First-principles data

| Crystal | Symmetry | Case | Functional | Remark | Isotropic ²⁹Si hyperfine parameter A_iso [MHz] | ²⁹Si anisotropic HFCC A_aniso (A∥ = A_iso + 2A_aniso) [MHz] |
|---|---|---|---|---|---|---|
| diamond cubic Si | Fd-3m | interstitial C, charge +1, spin 1/2, about C2v symmetry, nucleus: Si with 4 Si at 2.34 to 2.36 Å, 6.77 Å from the atom with the most spin, mean of 4 alike | r2SCAN on HSE06 geometries | the isotropic part lacks core polarization | -4.10 | -0.22 |
| α-quartz SiO2 | - | As_Si center, charge 0, spin 1/2, about C2 symmetry, nucleus: Si with 4 O at 1.61 to 1.62 Å, 3.09 Å from the atom with the most spin, mean of 2 alike | r2SCAN on HSE06 geometries | this charge is never the stable one; the isotropic part lacks core polarization | 4.95 | -1.49 |
| 4H-SiC | P63mc | P on C's site next to a vacancy of C, 4H polytype, charge +2, spin 1/2, on the quasi-cubic site of C and the quasi-cubic site of C, about C1 symmetry, nucleus: Si with 3 C at 1.87 to 1.91 Å and 1 Si at 2.63 Å, 3.31 Å from the atom with the most spin | DD-PBE0 on HSE06 geometries | the isotropic part lacks core polarization | -27.5 | -8.44 |
| β-Si3N4 | - | Ta_i center, charge -2, spin 1/2, about C1 symmetry, nucleus: Si with 4 N at 1.80 to 1.95 Å and 1 Ta at 2.46 Å, 2.46 Å from the atom with the most spin | DD-PBE0 on HSE06 geometries | a lower, rearranged state exists; the isotropic part lacks core polarization | 30.7 | 1.21 |